First-principles data

compound  system  theory  remark  result
CrB-type NbB  orientation-averaged, single crystal, diffuse surface scattering (p = 0)  r2SCAN with spin–orbit coupling + a Boltzmann size-effect model  not checked against measurements; its bulk resistivity comes from a calculation that missed its lab check  thin-film resistivity at 295 K and 5 nm thickness 24.1 μΩ cm; thin-film resistivity at 295 K and 10 nm thickness 17.5 μΩ cm; thin-film resistivity at 295 K and 20 nm thickness 13.8 μΩ cm; thin-film resistivity at 295 K and 50 nm thickness 11.5 μΩ cm
CsCl-type LuPd  (001) single crystal, transport along [100], fully diffuse surface scattering (p = 0)  r2SCAN + a Boltzmann size-effect model  not checked against measurements; its bulk resistivity comes from a calculation that missed its lab check  thin-film resistivity at 295 K and 5 nm thickness 12.1 μΩ cm; thin-film resistivity at 295 K and 10 nm thickness 10.1 μΩ cm; thin-film resistivity at 295 K and 20 nm thickness 8.97 μΩ cm